Q: What does DFT-r2SCAN give for monoclinic Ti2V2N3 (space group #12)?
A: The Ti magnetic moment is -0.04 μB and the V magnetic moment is 0.26 μB.

Task: estimate the r²SCAN+U result for Rb2LiPuF6 (space group Fm-3m).
Answer: Pu magnetic moment 4.35 μB